harmonic transition-state theory on RPBE//rev-vdW-DF2 run on MoCl3* → MoCl2* + Cl* on Mo(321) (remark: no saddle, as the path falls straight to the products; a reactant or product has no intact minimum; further bonds break past the saddle) finished: log10 of the site-normalized backward rate constant in s⁻¹ at unit coverages, 300 °C = 3.7